{"compound": "In4Ga2AsSb5", "space_group": "P3m1", "system": "point defect Hg_In (site 2 of 4), site fraction 1/12", "method": "PBEsol", "remark": "doubtful", "net spin magnetization integrated over the cell [μB]": 0.314, "highest spin moment of any atom [μB]": 0.030}